| Crystal | System | Theory | Remark | Result |
|---|---|---|---|---|
| 3C-SiC | B_Si-B_Si pair, 3C polytype, charge -1, spin 1/2, about Cs symmetry, nucleus: B with 3 C at 1.65 to 1.66 Å, part of the defect, 2.48 Å from the atom with the most spin | PBEsol on HSE06 geometries | - | a_iso(¹¹B) 2.68 MHz; axial part b of the boron-11 hyperfine tensor (where A∥ = a + 2b) 3.54 MHz; C_Q(¹¹B) 3.37 MHz; Voronoi atomic spin population ρ 0.054 electrons |
| HfO2/SiO2 on a (001)-oriented silicon substrate | Si atom (bonded to 1 H at 1.57 Å and 3 Si at 2.35 to 2.39 Å; bonded to the added H; 1.9 Å into the Si from the Si/SiO2 interface at the channel's upper face) at interstitial H (charge +1; 0.9 Å into the Si from the Si/SiO2 interface at the channel's upper face) in a stack | HSE06 ΔSCF | atoms' shifts narrowly missed their lab check; one small model of the interface; the frozen core made Si's shifts 12% too large in test molecules | Si 2p core-level binding-energy shift ΔE_B from the average peak position inside the pristine silicon 1.17 eV |